amorphous form of InGaZnO₄, Ga atom (neighbours O at 1.81, 1.86 and 1.88 Å; H at 1.58 Å; nearest metal Ga at 3.17 Å; 1.58 Å from the defect) at an O vacancy holding one H (charge +1; as H on metal; the missing O was bonded to 1 In, 1 Ga and 1 Zn; nearest metals Ga at 1.8 Å, Zn at 2.1 Å, In at 2.4 Å, Zn at 3.0 Å and Ga at 3.5 Å) / HSE06 ΔSCF on r2SCAN geometries (remark: not checked against measurements; a learned potential made the glass; includes a lasting rearrangement of the glass; without the cell's charged background, about 0.2 eV higher per unit of positive charge) / core-level Ga 2p binding-energy shift (relative to its element's mean in the defect-free film) 0.35 eV
amorphous In-Ga-Zn oxide (In:Ga:Zn = 1:3:6), Ga atom (with a share of the trapped electrons; neighbours O at 1.87, 1.91 and 1.96 Å; nearest metal In at 2.73 Å; 4.15 Å from the defect) at interstitial H (charge -1; as a hydroxyl; nearest metals Ga at 2.4 Å, Zn at 2.6 Å, In at 2.7 Å, In at 2.7 Å and Zn at 3.0 Å) / r2SCAN ΔSCF (remark: not checked against measurements; a learned potential made the glass; metals trap two of the electrons, and in HSE06 such forms are almost never as stable as charge +1; without the cell's charged background, about 0.2 eV higher per unit of positive charge) / core-level Ga 2p binding-energy shift (relative to its element's mean in the defect-free film) -0.31 eV
In-Ga-Zn oxide (amorphous, 1:2:1 metal atomic ratio), Ga atom (neighbours O at 1.79, 1.87, 1.89 and 2.01 Å; nearest metal Zn at 2.77 Å; 2.5 Å from the defect) at an O vacancy (charge +2; the missing O was bonded to 3 Ga; nearest metals Ga at 2.5 Å, Ga at 2.7 Å, Ga at 3.3 Å, Zn at 3.3 Å and Zn at 3.4 Å) / r2SCAN ΔSCF (remark: not checked against measurements; a learned potential made the glass; includes a lasting rearrangement of the glass; without the cell's charged background, about 0.2 eV higher per unit of positive charge) / core-level Ga 2p binding-energy shift (relative to its element's mean in the defect-free film) 0.96 eV
In-Ga-Zn oxide (amorphous, 4:2:3 metal atomic ratio), Ga atom (neighbours O at 1.82, 1.91 and 1.95 Å; H at 1.57 Å; nearest metal Zn at 2.97 Å; 1.57 Å from the defect) at an O vacancy holding one H (charge -1; as H on metal; the missing O was bonded to 1 In, 1 Ga and 1 Zn; nearest metals Zn at 1.8 Å, In at 1.8 Å, In at 2.8 Å, In at 2.9 Å and Ga at 3.1 Å) / LAK ΔSCF on r2SCAN geometries (remark: not checked against measurements; a learned potential made the glass; metals trap two of the electrons, and in HSE06 such forms are almost never as stable as charge +1; without the cell's charged background, about 0.2 eV higher per unit of positive charge) / core-level Ga 2p binding-energy shift (relative to its element's mean in the defect-free film) 0.09 eV
In-Ga-Zn oxide (amorphous, 1:1:2 metal atomic ratio), nearest metal to an H on metal at an O vacancy holding one H (charge +1) / LAK ΔSCF on r2SCAN geometries (remark: not checked against measurements; a learned potential made the glass; without the cell's charged background, about 0.2 eV higher per unit of positive charge; some sites include a lasting rearrangement of the glass) / core-level Ga 2p binding-energy shift (relative to its element's mean in the defect-free film, mean over 5 sites where that is Ga) 0.30 eV / core-level Ga 2p binding-energy shift (relative to its element's mean in the defect-free film, lowest of 5 sites where that is Ga) 0.03 eV / core-level Ga 2p binding-energy shift (relative to its element's mean in the defect-free film, highest of 5 sites where that is Ga) 0.60 eV / core-level Zn 2p binding-energy shift (relative to its element's mean in the defect-free film, mean over 9 sites where that is Zn) 0.26 eV / core-level Zn 2p binding-energy shift (relative to its element's mean in the defect-free film, lowest of 9 sites where that is Zn) -0.38 eV / core-level Zn 2p binding-energy shift (relative to its element's mean in the defect-free film, highest of 9 sites where that is Zn) 0.52 eV
In-Ga-Zn oxide (amorphous, 1:3:2 metal atomic ratio), Ga atom (with a share of the trapped electrons; neighbours O at 1.87, 1.98 and 1.99 Å; nearest metal Ga at 2.53 Å; 1.4 Å from the defect) at an O vacancy (charge 0; the missing O was bonded to 3 Ga; nearest metals Ga at 1.4 Å, Ga at 1.6 Å, Ga at 3.3 Å, Zn at 3.3 Å and Zn at 3.3 Å) / LAK ΔSCF on r2SCAN geometries (remark: not checked against measurements; a learned potential made the glass) / core-level Ga 2p binding-energy shift (relative to its element's mean in the defect-free film) -0.34 eV
monoclinic Ga₂O₃, C_O–Hᵢ center, charge +3, on the O site with 3 Ga at 1.84 to 1.94 Å, atom: Ga with 3 O at 1.83 to 1.89 Å and 1 C at 2.00 Å, 2.0 Å from the defect / PBEsol ΔSCF on r2SCAN geometries (remark: such values missed their lab check, which had only other elements) / core-level Ga 2p binding-energy shift (relative to the same site in the perfect crystal) 0.68 eV / core-level Ga 2p binding-energy shift (relative to the mean over Ga's sites in the perfect crystal) 0.75 eV
In-Ga-Zn oxide (amorphous, 1:4:1 metal atomic ratio), Ga atom (with a share of the trapped electrons; neighbours O at 1.89, 1.90 and 1.93 Å; nearest metal In at 2.61 Å; 1.55 Å from the defect) at an O vacancy (charge 0; the missing O was bonded to 1 In and 2 Ga; nearest metals In at 1.1 Å, Ga at 1.5 Å, Ga at 3.2 Å, Ga at 3.3 Å and Ga at 3.4 Å) / HSE06 ΔSCF on r2SCAN geometries (remark: not checked against measurements; a learned potential made the glass; includes a lasting rearrangement of the glass) / core-level Ga 2p binding-energy shift (relative to its element's mean in the defect-free film) 0.15 eV
amorphous In-Ga oxide (In:Ga = 1:5), Ga atom (neighbours O at 1.92, 1.95, 1.97, 1.99, 2.10 and 2.32 Å; nearest metal Ga at 3.13 Å), defect-free, quenched sample 2 / HSE06 ΔSCF on r2SCAN geometries (remark: not checked against measurements; a learned potential made the glass) / core-level Ga 2p binding-energy shift (relative to its element's mean in the defect-free film) 0.30 eV
GaN capped with SiO₂ on its polar surfaces, Ga atom (bonded to 3 N at 1.87 to 1.88 Å; 2.4 Å from the defect's centre; 5.7 Å into the GaN from the interface at the Ga face (0001) of GaN) (the higher in binding energy of 2 such) at an N vacancy (charge +3; 5.9 Å into the GaN from the interface at the N face (000-1) of GaN) in a stack / r2SCAN ΔSCF on HSE06 geometries (remark: atoms' shifts narrowly missed their lab check; one small model of the interface; not converged with the cell's size) / core-level Ga 2p binding-energy shift (relative to the same atom without the defect) 1.68 eV
bixbyite In₂O₃ (Ia3̄), Ga_In–N_O center, charge -1, on the In site with 6 O at 2.18 Å, atom: Ga with 1 N at 1.98 Å and 5 O at 2.09 to 2.11 Å, part of the defect / HSE06 ΔSCF on r2SCAN geometries (remark: such values missed their lab check, which had only other elements) / core-level Ga 2p binding-energy shift (relative to Ga on In's site at charge 0) -0.71 eV
GaAs, V_As–V_Ga center, charge 0, atom: Ga with 3 As at 2.39 to 2.40 Å, 3.0 Å from the defect / HSE06 ΔSCF on r2SCAN geometries (remark: such values missed their lab check, which had only other elements; one k-point can split like atoms by about 0.3 eV) / core-level Ga 2p binding-energy shift (relative to the perfect crystal) 0.72 eV
amorphous Ga-Zn oxide (Ga:Zn = 1:1), random atom, defect-free / HSE06 ΔSCF on r2SCAN geometries (remark: not checked against measurements; a learned potential made the glass) / core-level Ga 2p binding-energy shift (relative to its element's mean in the defect-free film, mean over 4 sites) -0.04 eV / core-level Ga 2p binding-energy shift (relative to its element's mean in the defect-free film, lowest of 4 sites) -0.40 eV / core-level Ga 2p binding-energy shift (relative to its element's mean in the defect-free film, highest of 4 sites) 0.33 eV / scatter (1σ) of the core-level Ga 2p binding-energy shift (over 4 sites) 0.30 eV / core-level O 1s binding-energy shift (relative to its element's mean in the defect-free film, mean over 16 sites) -0.15 eV / core-level O 1s binding-energy shift (relative to its element's mean in the defect-free film, lowest of 16 sites) -0.57 eV
amorphous GaZnO_x (Ga/Zn = 2/1), Ga atom (with a share of the trapped electrons; neighbours O at 1.84, 1.93 and 1.99 Å; nearest metal Ga at 2.61 Å; 1.45 Å from the defect) at an O vacancy (charge 0; the missing O was bonded to 3 Ga; nearest metals Ga at 1.4 Å, Ga at 1.6 Å, Ga at 2.3 Å, Ga at 3.4 Å and Zn at 3.4 Å) / HSE06 ΔSCF on r2SCAN geometries (remark: not checked against measurements; a learned potential made the glass) / core-level Ga 2p binding-energy shift (relative to its element's mean in the defect-free film) -0.35 eV
amorphous InGaO_x (In/Ga = 3/1), Ga atom (neighbours O at 1.81, 1.84, 1.85 and 1.92 Å; nearest metal In at 3.09 Å; 2.06 Å from the defect) at an O vacancy (charge +2; the missing O was bonded to 1 In and 2 Ga; nearest metals Ga at 2.1 Å, In at 2.3 Å, Ga at 2.8 Å, In at 3.4 Å and Ga at 3.4 Å) / LAK ΔSCF on r2SCAN geometries (remark: not checked against measurements; a learned potential made the glass; includes a lasting rearrangement of the glass; without the cell's charged background, about 0.2 eV higher per unit of positive charge) / core-level Ga 2p binding-energy shift (relative to its element's mean in the defect-free film) 0.39 eV
a-HfO₂/a-In₃GaZn₂O₈ stack, Ga atom (bonded to 5 O at 1.88 to 1.96 Å; 3.5 Å into the amorphous In3GaZn2O8 from the interface) in a stack / PBEsol ΔSCF on HSE06 geometries (remark: atoms' shifts narrowly missed their lab check; one small model of the interface) / core-level Ga 2p binding-energy shift (relative to the mean line inside the amorphous In3GaZn2O8) 0.18 eV / initial-state part of the Ga 2p shift (relative to the mean line inside the amorphous In3GaZn2O8) 0.15 eV / final-state (screening) part of the Ga 2p shift (relative to the mean line inside the amorphous In3GaZn2O8) 0.03 eV
In-Ga-Zn oxide (amorphous, 4:1:1 metal atomic ratio), Ga atom (neighbours O at 1.88, 1.88, 1.89, 1.98 and 2.07 Å; nearest metal In at 3.03 Å), defect-free, quenched sample 1 / r2SCAN ΔSCF (remark: not checked against measurements; a learned potential made the glass) / core-level Ga 2p binding-energy shift (relative to its element's mean in the defect-free film) -0.19 eV
CuAu-type InGaAs₂, point defect Si_Ga, In and Ga in alternate (001) planes (the real alloy is mostly random), charge +1, atom: Ga with 4 As at 2.47 to 2.53 Å, 4.1 Å from the defect / HSE06 ΔSCF on r2SCAN geometries (remark: such values missed their lab check, which had only other elements; one k-point can split like atoms by about 0.3 eV) / core-level Ga 2p binding-energy shift (relative to the perfect crystal) 0.27 eV
In-Ga-Zn oxide (amorphous, 2:1:2 metal atomic ratio), Ga atom (neighbours O at 1.86, 1.89 and 1.90 Å; H at 1.53 Å; nearest metal In at 2.96 Å; 1.53 Å from the defect) at an O vacancy holding two H (charge 0; as two H on metals; the missing O was bonded to 3 In and 1 Ga; nearest metals Ga at 1.9 Å, In at 2.3 Å, In at 2.6 Å, In at 2.6 Å and Ga at 3.3 Å) / LAK ΔSCF on r2SCAN geometries (remark: not checked against measurements; a learned potential made the glass) / core-level Ga 2p binding-energy shift (relative to its element's mean in the defect-free film) 0.23 eV
In-Ga-Zn oxide (amorphous, 2:1:1 metal atomic ratio), nearest metal to an H on metal at an O vacancy holding one H (charge +1) / r2SCAN ΔSCF (remark: not checked against measurements; a learned potential made the glass; without the cell's charged background, about 0.2 eV higher per unit of positive charge) / core-level Ga 2p binding-energy shift (relative to its element's mean in the defect-free film, mean over 7 sites where that is Ga) 0.29 eV / core-level Ga 2p binding-energy shift (relative to its element's mean in the defect-free film, lowest of 7 sites where that is Ga) -0.08 eV / core-level Ga 2p binding-energy shift (relative to its element's mean in the defect-free film, highest of 7 sites where that is Ga) 0.60 eV
amorphous InGaO_x (In/Ga = 1/1), Ga atom (with a share of the trapped electrons; neighbours O at 1.82, 1.86 and 1.90 Å; nearest metal In at 2.60 Å; 4.5 Å from the defect) at interstitial H (charge -1; as a hydroxyl; nearest metals Ga at 2.5 Å, In at 2.6 Å, In at 2.8 Å, In at 2.9 Å and In at 3.0 Å) / r2SCAN ΔSCF (remark: not checked against measurements; a learned potential made the glass; metals trap two of the electrons, and in HSE06 such forms are almost never as stable as charge +1; includes a lasting rearrangement of the glass; without the cell's charged background, about 0.2 eV higher per unit of positive charge) / core-level Ga 2p binding-energy shift (relative to its element's mean in the defect-free film) -0.78 eV
amorphous InGaO_x (In/Ga = 2/1), Ga atom (neighbours O at 1.95, 1.96, 1.97, 2.01 and 2.05 Å; H at 1.81 Å; nearest metal In at 3.12 Å; 1.81 Å from the defect) at interstitial H (charge -1; as H on metal; nearest metals Ga at 1.8 Å, In at 1.8 Å, In at 2.9 Å, Ga at 3.0 Å and Ga at 3.3 Å) / LAK ΔSCF on r2SCAN geometries (remark: not checked against measurements; a learned potential made the glass; usually not the lowest form at this charge; without the cell's charged background, about 0.2 eV higher per unit of positive charge) / core-level Ga 2p binding-energy shift (relative to its element's mean in the defect-free film) -0.57 eV
amorphous SiO₂ on an amorphous InGaZnO₄ substrate (structural model 2), Ga atom (bonded to 4 O at 1.80 to 1.89 Å; 6.4 Å into the amorphous InGaZnO4 from the interface) in a stack / PBEsol ΔSCF on HSE06 geometries (remark: atoms' shifts narrowly missed their lab check; one small model of the interface) / core-level Ga 2p binding-energy shift (relative to the mean line inside the amorphous InGaZnO4) -0.01 eV / initial-state part of the Ga 2p shift (relative to the mean line inside the amorphous InGaZnO4) 0.04 eV / final-state (screening) part of the Ga 2p shift (relative to the mean line inside the amorphous InGaZnO4) -0.05 eV
wurtzite GaN (P63mc), Ga on N's site, charge +4, atom: Ga with 4 N at 2.12 to 2.70 Å and 3 Ga at 2.43 to 2.52 Å, part of the defect / PBEsol ΔSCF on r2SCAN geometries (remark: such values missed their lab check, which had only other elements) / core-level Ga 2p binding-energy shift (relative to the perfect crystal) 2.84 eV